Crystal	Space group	Case	Functional	Remark	Result
vanadium disulfide	I-42d	-	DFT (LDA)	doubtful: it includes the strain energy of another functional's geometry	formation enthalpy -0.61 eV per atom
BiSbSeTe2	-	free-standing 2D crystal	DFT-HSE06	-	calculated band gap 1.13 eV
In2TeSe	-	free-standing 2D crystal, two monolayers stacked with a 180° twist, selenium above indium	DFT-r2SCAN	doubtful	ionization potential 5.32 eV
ScSbSeTe2	-	free-standing 2D crystal, bilayer, one layer rotated by 180°, Se over deeper-lying Te	PBE+D3(BJ)	-	bilayer binding energy 0.387 J m⁻²
SnPbSTe	Pm	3 + 3 superlattice	MACE-MPA-0 (machine-learned potential)	-	volume per atom 32.4 Å³ per atom
VSSe	-	sheet, two layers, parallel, Se over V	LDA (VWN)	-	electronic density of states near the Fermi level (within about 0.2 eV) 0.853 states/eV per atom; largest local spin magnetic moment μ_spin 0.000 Bohr magnetons
InBAl2Sb2P2	Pmm2	-	DFT-PBEsol	-	formation enthalpy 0.02 eV per atom
HfGeZr2O8	P1	(2,2) superlattice	DFT-PBE	doubtful	hole effective mass m_h* harmonically averaged over directions 2.577 m_e